Simulation summary

When MgPbAsP (space group I2_12_12_1, No. 24) is calculated with r2SCAN, the density is 5.040 g/cm³, the mean distance to the nearest neighbour is 2.588 Å, the lattice constant a is 6.008 Å, the lattice constant b is 6.103 Å, the lattice constant c is 12.13 Å and the mean distance from the Pb site to its 4 nearest neighbours is 2.667 Å.